HfZr2TiN4 [C2] was studied in HSEsol (remark: doubtful: it includes the strain energy of another functional's geometry), where its energy relative to the ordered Pmmm structure equals -6.137 meV/atom. PbCdSn2TeSe3 [C2] was studied in DFT-LDA (remark: doubtful: it includes the strain energy of another functional's geometry), where its energy relative to the ordered Pmmm structure equals 0.372 meV/atom. Within PET-OMat-S (machine-learned potential), VZnHgGa [Pmma] is found to have an energy relative to the ordered Pmmm structure of 16.71 meV/atom. Within GGA-PBEsol, Pb4SSeTe2 [Fmmm] is found to have an energy relative to the ordered Pmmm structure of -33.35 meV/atom. PbCd₂SnSe₄ [C2] was studied in GGA-PBEsol, where its energy relative to the ordered Pmmm structure equals -19.81 meV/atom. Within r²SCAN+SOC, VPdPt [Fddd] (remark: doubtful: it includes the strain energy of another functional's geometry) is found to have an energy relative to the ordered Pmmm structure of -11.29 meV/atom. Within EAM (force field), W2NiPt [P4/mmm] is found to have an energy relative to the ordered Pmmm structure of -0.905 meV/atom. TaCoIr [Pmma] was studied in MACE-MPA-0 (machine-learned potential), where its energy relative to the ordered Pmmm structure equals 7.718 meV/atom. Cs₄AuH₃ [Fmmm] (ordered variant in Fmmm) was studied in r²SCAN, where its energy relative to the ordered Pmmm structure equals 0.049 meV/atom. Within GGA-PBEsol, MgSnS₂ [Pmm2] is found to have an energy relative to the ordered Pmmm structure of 4.948 meV/atom. MgFePdPt [Pmma] (Pmma ordering, 100% unlike pairs) was studied in PET-OMat-S (machine-learned potential), where its energy relative to the ordered Pmmm structure equals -5.657 meV/atom. Y₂ScInN₄ [C2] was studied in LAK (remark: doubtful: it includes the strain energy of another functional's geometry), where its energy relative to the ordered Pmmm structure equals -17.48 meV/atom.